Calculated properties

Formula	Symmetry	System	Functional	Remark	Result	lab value
SnCd₄Se₄Te	R3m	-	LDA	-	density of states within about 0.2 eV of the Fermi energy 0.135 states/eV per atom	-
BaYMn₄P₄	P4/mmm	at p = 1.5 GPa	PBEsol	-	density of states within about 0.2 eV of the Fermi energy 0.764 states/eV per atom; electron spin polarization in an energy window around E_F -29.20 %; largest atomic spin magnetic moment 1.314 Bohr magnetons; E_MCA (positive: easy axis, negative: easy plane) 0.086 meV per atom; K_u 0.874 MJ/m³; orbital magnetic moment μ_L of the most magnetic species 0.013 Bohr magnetons	-
Pt₃Ag₂Cu₂	C2/m	-	HSE06	-	density of states within about 0.2 eV of the Fermi energy 0.424 states/eV per atom	-
Fe3Ni5	R-3m	at 5 GPa	r²SCAN	-	density of states within about 0.2 eV of the Fermi energy 0.795 states/eV per atom; electron spin polarization in an energy window around E_F -65.49 %; largest atomic spin magnetic moment 2.885 Bohr magnetons	-
V₂ReS₆	Cm	-	r²SCAN+D3(BJ)	-	density of states within about 0.2 eV of the Fermi energy 0.406 states/eV per atom	-
InNbS₃	P2₁/m	-	r²SCAN+D3(BJ)	-	density of states within about 0.2 eV of the Fermi energy 0.201 states/eV per atom	-
Ag₇Zn₃	C2/m	-3% (001) biaxial strain	SOGGA11	-	density of states within about 0.2 eV of the Fermi energy 0.250 states/eV per atom	-
Hf3Ti3CoSeS	P-6	-1.6% biaxial strain in the (0001) plane	r²SCAN	-	density of states within about 0.2 eV of the Fermi energy 0.598 states/eV per atom; average of the two in-plane principal stresses (tension taken as positive) -4.106 GPa	-
rhombohedral arsenic	-	at p = 0.5 GPa	r²SCAN+D3(BJ)	-	density of states within about 0.2 eV of the Fermi energy 0.067 states/eV per atom	-
SrPt₂SiGe	I4mm	-	PBEsol	-	density of states within about 0.2 eV of the Fermi energy 0.523 states/eV per atom	-
TaNi2B4	Immm	at 3 GPa	SOGGA	-	density of states within about 0.2 eV of the Fermi energy 0.384 states/eV per atom	-
Ti₅W	P6/mmm	-	r²SCAN+rVV10	-	density of states within about 0.2 eV of the Fermi energy 0.988 states/eV per atom	-
BaVNiP2	I-4m2	-1% biaxial strain in the (001) plane	SCAN	-	density of states within about 0.2 eV of the Fermi energy 0.346 states/eV per atom; electron spin polarization in an energy window around E_F 51.54 %; largest atomic spin magnetic moment 1.227 Bohr magnetons	-
FePd3	I4/mmm	-	HSEsol	-	density of states within about 0.2 eV of the Fermi energy 0.330 states/eV per atom; electron spin polarization in an energy window around E_F -27.60 %; largest atomic spin magnetic moment 3.741 Bohr magnetons	FePd3 (AuCu3 type, Pm-3m): ordered moment = 2.73 μB (for Fe, literature value, atomic order possibly incomplete)
Ta₃Zr₃VBi₂	P6̄2m	-	SOGGA	-	density of states within about 0.2 eV of the Fermi energy 0.945 states/eV per atom	-
TiCrP	P6̄2m	+1.6% (0001) biaxial strain	r²SCAN	-	density of states within about 0.2 eV of the Fermi energy 0.495 states/eV per atom; strain-induced change in total energy 8.481 meV per atom; average of the two in-plane principal stresses (tension taken as positive) 6.685 GPa	-
W2ReSSe5	Cm	+3% biaxial strain in the (001) plane, other dimensions held	r²SCAN+D3(BJ)	-	density of states within about 0.2 eV of the Fermi energy 0.532 states/eV per atom; strain-induced change in total energy 20.32 meV per atom; average of the two in-plane principal stresses (tension taken as positive) 5.110 GPa	-
NbCrF₆	P4/mmm	-	vdW-DF-cx	-	density of states within about 0.2 eV of the Fermi energy 0.739 states/eV per atom; electron spin polarization in an energy window around E_F 40.88 %; largest atomic spin magnetic moment 3.598 Bohr magnetons	-
Na₂Hg₂CaBi₂	R3̄m	-2% (0001) biaxial strain	PBEsol	-	density of states within about 0.2 eV of the Fermi energy 0.385 states/eV per atom; strain-induced change in total energy 5.005 meV per atom; average of the two in-plane principal stresses (tension taken as positive) -1.143 GPa	-
MAX-phase Ti₂GaC	-	+3% (112̄0) biaxial strain	PBEsol	-	density of states within about 0.2 eV of the Fermi energy 0.343 states/eV per atom; strain-induced change in total energy 22.38 meV per atom; average of the two in-plane principal stresses (tension taken as positive) 9.271 GPa	-
beta-Nb2C	P-31m	+3.38% shear strain between [11-20] and [1-100]	WC	-	density of states within about 0.2 eV of the Fermi energy 0.449 states/eV per atom	-
CoNiSi₂	P2₁	sheared by +3.6% between the [010] and [001] axes	rSCAN	-	density of states within about 0.2 eV of the Fermi energy 0.390 states/eV per atom	-
FeCo₃Al₂	P4/mmm	ε_[001] = +1%, uniaxial	MGGAC	-	density of states within about 0.2 eV of the Fermi energy 0.218 states/eV per atom; electron spin polarization in an energy window around E_F 31.97 %; largest atomic spin magnetic moment 3.031 Bohr magnetons	-
SrPdPb3	I4mm	-	HSE12	doubtful	density of states within about 0.2 eV of the Fermi energy 0.275 states/eV per atom	-
CaCu₄In₂Sn	R3̄m	-	optB88-vdW	-	density of states within about 0.2 eV of the Fermi energy 0.398 states/eV per atom	-
Ta₂Au₃	I4/mmm	ε_[100] = -1%, uniaxial	AM05	-	density of states within about 0.2 eV of the Fermi energy 0.588 states/eV per atom	-
NiCuAl₂	Imm2	+1% (001) biaxial strain	MS-B86bl	-	density of states within about 0.2 eV of the Fermi energy 0.389 states/eV per atom; avg. Fermi velocity v_F 6.575 10⁵ m/s	-
LuCo	Cmcm	-	r²SCAN	doubtful: the average over energy may be far from the value at the Fermi level itself, and can even change the other way	density of states within about 0.2 eV of the Fermi energy 0.899 states/eV per atom	-
FeRh₄ZnIn₂	P4/mmm	-	r²SCAN	-	density of states within about 0.2 eV of the Fermi energy 0.199 states/eV per atom; electron spin polarization in an energy window around E_F -24.88 %; largest atomic spin magnetic moment 3.499 Bohr magnetons; orbital magnetic moment μ_L of the most magnetic species 0.064 Bohr magnetons	-
L12 Ag₃In	-	-	PBEsol	-	density of states within about 0.2 eV of the Fermi energy 0.287 states/eV per atom; avg. Fermi velocity v_F 12.70 10⁵ m/s	-
VPd5	Cmmm	-0.8% biaxial strain in the (100) plane	r²SCAN	-	density of states within about 0.2 eV of the Fermi energy 0.993 states/eV per atom; electron spin polarization in an energy window around E_F 49.01 %; largest atomic spin magnetic moment 1.573 Bohr magnetons; strain-induced change in total energy 1.076 meV per atom; average of the two in-plane principal stresses (tension taken as positive) -1.546 GPa	-
In2Al2P3Sb	R3m	-3% biaxial strain in the (11-20) plane, other dimensions held	r²SCAN	-	density of states within about 0.2 eV of the Fermi energy 0.062 states/eV per atom; strain-induced change in total energy 24.29 meV per atom; average of the two in-plane principal stresses (tension taken as positive) -5.478 GPa	-